Simulation summary

1. CuIr$_2$Hf$_3$ [P4/mmm, No. 123]: LAK (remark: doubtful: it includes the strain energy of another functional's geometry) ΔH$_f$ -0.76 eV atom⁻¹